Simulation summary

| compound | symmetry | system | theory | remark | result |
|---|---|---|---|---|---|
| beta-Si3N4 | P63/m | Zr on Si's site, charge -1, spin 1/2, about Cs symmetry, nucleus: Si with 4 N at 1.67 to 1.76 Å, 2.93 Å from the atom with the most spin, mean of 2 alike | PBEsol on HSE06 geometries | - | net spin on the atom (in its Voronoi cell) 0.077 electrons |
| Si | - | substitutional germanium impurity neighboring carbon in an interstitial position, charge -1, spin 1/2, about Cs symmetry, nucleus: Si with 1 C at 1.80 Å, 2 Si at 2.32 Å and 1 Ge at 2.47 Å, 3.02 Å from the atom with the most spin | PBEsol on HSE06 geometries | - | net spin on the atom (in its Voronoi cell) 0.015 electrons |
| monoclinic HfO2 | P21/c | Ti on Hf's site, charge +1, spin 1/2, about C1 symmetry, nucleus: Hf with 7 O at 2.03 to 2.27 Å, 2.27 Å from the atom with the most spin | PBEsol on HSE06 geometries | - | net spin on the atom (in its Voronoi cell) -0.008 electrons |
| β-Ga2O3 | C2/m | substitutional copper impurity at the gallium site, charge 0, spin 1, on the Ga site with 6 O at a mean 2.00 Å, about Cs symmetry, nucleus: Cu with 6 O at 1.94 to 2.05 Å, part of the defect and with the most spin | r2SCAN on HSE06 geometries | - | net spin on the atom (in its Voronoi cell) 1.030 electrons |
| 4H-SiC | - | substitutional nitrogen impurity at the carbon site neighboring nitrogen in an interstitial position, 4H polytype, charge +1, spin 1/2, on the quasi-cubic site of C, about Cs symmetry, nucleus: Si with 4 C at 1.80 to 1.88 Å, 1.8 Å from the atom with the most spin, mean of 2 alike | HSE | - | net spin on the atom (in its Voronoi cell) 0.008 electrons; net s spin on the atom (in its PAW sphere) -0.004 electrons; net p spin on the atom (in its PAW sphere) -0.011 electrons; net d spin on the atom (in its PAW sphere) 0.012 electrons |
| sinoite (Si2N2O) | - | substitutional fluorine impurity at the oxygen site neighboring a vacancy on the nitrogen sublattice, charge -1, spin 1/2, about C1 symmetry, nucleus: Si with 1 O at 1.66 Å, 2 N at 1.78 to 1.81 Å and 1 Si at 2.52 Å, 3.01 Å from the atom with the most spin | PBEsol on HSE06 geometries | - | net spin on the atom (in its Voronoi cell) 0.132 electrons |
| quartz (SiO2) | P3221 | substitutional aluminum impurity at the silicon site neighboring hydrogen in an interstitial position, charge +1, spin 1/2, about C1 symmetry, nucleus: Si with 4 O at 1.60 to 1.61 Å, 3.66 Å from the atom with the most spin | PBEsol on HSE06 geometries | HSE06, which gave the structure, may spread the hole too far | net spin on the atom (in its Voronoi cell) -0.002 electrons |
| GaAs | - | vacancy on the gallium sublattice, charge 0, spin 3/2, about C3v symmetry, nucleus: Ga with 4 As at 2.45 to 2.47 Å, 2.46 Å from the atom with the most spin, mean of 3 alike | r2SCAN on HSE06 geometries | - | net spin on the atom (in its Voronoi cell) 0.020 electrons |
| InGaZnO4 | P2/m | nitrogen in an interstitial position, Ga and Zn ordered in rows, charge +2, spin 1/2, about Cs symmetry, nucleus: In with 6 O at 2.10 to 2.39 Å, 3.07 Å from the atom with the most spin, mean of 2 alike | PBEsol on HSE06 geometries | - | net spin on the atom (in its Voronoi cell) 0.007 electrons |
| zinc-blende InP | F-43m | interstitial P, charge +2, spin 1/2, about C3v symmetry, nucleus: P with 4 In at 2.50 to 2.57 Å, 4.93 Å from the atom with the most spin, mean of 3 alike | HSE | this charge is never the stable one | net spin on the atom (in its Voronoi cell) 0.011 electrons; net s spin on the atom (in its PAW sphere) 0.001 electrons; net p spin on the atom (in its PAW sphere) 0.006 electrons |
| monoclinic ZrO2 | P21/c | Cl on O's site, charge 0, spin 1/2, on the O site with 3 Zr at a mean 2.09 Å, about C1 symmetry, nucleus: Zr with 7 O at 2.06 to 2.30 Å, 5.58 Å from the atom with the most spin | r2SCAN on HSE06 geometries | - | net spin on the atom (in its Voronoi cell) 0.006 electrons |
| HfSiO4 | I41/amd | vacancy on the oxygen sublattice neighboring hydrogen in an interstitial position, charge -2, spin 1/2, about C1 symmetry, nucleus: Si with 4 O at 1.58 to 1.64 Å, 3.23 Å from the atom with the most spin | PBEsol on HSE06 geometries | - | net spin on the atom (in its Voronoi cell) 0.005 electrons |
| ordered Hf0.5Zr0.5O2 | Pc | substitutional titanium impurity at the hafnium site, polar orthorhombic phase, Hf and Zr in alternate (001) planes, charge +1, spin 1/2, about C1 symmetry, nucleus: Hf with 7 O at 2.02 to 2.52 Å, 4.66 Å from the atom with the most spin | PBEsol on HSE06 geometries | a lower, rearranged state exists | net spin on the atom (in its Voronoi cell) 0.001 electrons |
| hexagonal La2O3 | - | substitutional aluminum impurity at the lanthanum site, charge -1, spin 1/2, about Cs symmetry, nucleus: La with 7 O at 2.32 to 2.73 Å, 3.86 Å from the atom with the most spin, mean of 2 alike | PBEsol on HSE06 geometries | the cell is far too small for this state | net spin on the atom (in its Voronoi cell) 0.008 electrons |
| zincblende Si0.5Ge0.5 | F-43m | fluorine in an interstitial position, an ordered alloy, charge 0, spin 1/2, about Cs symmetry, nucleus: Si with 4 Ge at 2.36 to 2.40 Å, 2.36 Å from the atom with the most spin, mean of 3 alike | DD-PBE0 on HSE06 geometries | this charge is never the stable one | net spin on the atom (in its Voronoi cell) 0.046 electrons |
| corundum (Al2O3) | - | substitutional lanthanum impurity at the aluminum site, charge +2, spin 1, about C1 symmetry, nucleus: La with 10 O at 2.13 to 3.02 Å, part of the defect, 4.14 Å from the atom with the most spin | r2SCAN on HSE06 geometries | - | net spin on the atom (in its Voronoi cell) 0.058 electrons |
| diamond-cubic Ge | Fd-3m | vacancy of Ge next to interstitial F, at the measured lattice, charge -2, spin 1/2, about C1 symmetry, nucleus: Ge with 4 Ge at 2.46 to 2.54 Å, 5.61 Å from the atom with the most spin | r2SCAN on HSE06 geometries | probably depends on the cell's size; sensitive to the k-mesh | net spin on the atom (in its Voronoi cell) 0.061 electrons |